Calculated properties

substrate-free (001) film of beta-Ga2O3 (C2/m) made up of 6 cationic layers, indexed on a 12.2 × 3.0 × 5.8 Å cell, 2×1 cell, with 1 × (O replaced by 2 Cl) on each face per 37 Å² cell
functional: one-shot HSE06 on r2SCAN+rVV10 orbitals and geometries
remark: not checked against measurements
surface energy (mean of both faces, relative to the crystal and free HCl and H2O at 0 K): 0.72 J/m²
energy relative to the bulk β (C2/m) phase and free HCl and H2O at 0 K: 139.5 meV per cation
reaction energy relative to the bare film per O replaced by 2 Cl, consuming HCl and releasing H2O (negative if favorable): -1.691 eV
ionisation potential shift relative to the clean slab (measured from the bulk valence band maximum, averaged over the two faces): -1.78 eV

substrate-free film comprising 8 (111) cation planes of the cubic ZrO2 crystal (P-43m), no adsorbates, symmetry imposed
functional: PBEsol on r2SCAN+rVV10 geometries
remark: not checked against measurements; keeps its phase only while its symmetry is held
surface energy (mean of both faces): 1.13 J/m²
energy above the bulk monoclinic (P21/c) polymorph: 299.4 meV per cation
magnitude of the vacuum-level offset between the two faces: 0.08 eV

freestanding (110)-oriented HfO2 thin film 8 cation layers thick, cut from the ferroelectric orthorhombic Pca2_1 phase, c as the polar axis, biaxial strain of +1.5%, no adsorbates
functional: r2SCAN on r2SCAN+rVV10 geometries
remark: not checked against measurements
surface energy (mean of both faces, relative to the equally strained crystal): 1.74 J/m²
energy difference ΔE relative to the undeformed monoclinic (P21/c) bulk crystal: 585.8 meV per cation
parent-crystal energy at the film's strain, referenced to the bulk monoclinic P21/c phase at zero strain: 75.5 meV per cation
magnitude of the vacuum-level offset between the two faces: 0.00 eV

freestanding (001)-oriented brookite (Pbca) TiO2 film 6 cation layers thick, orientation given for a 9.2 × 5.4 × 5.1 Å bulk cell, each surface carrying 2 adsorbed HCl per 50 Å²
functional: PBEsol on r2SCAN+rVV10 geometries
remark: not checked against measurements
surface energy (mean of both faces, relative to the crystal and free HCl at 0 K): 0.32 J/m²
integral adsorption energy per HCl, starting from the uncovered film (negative for exothermic uptake): -1.119 eV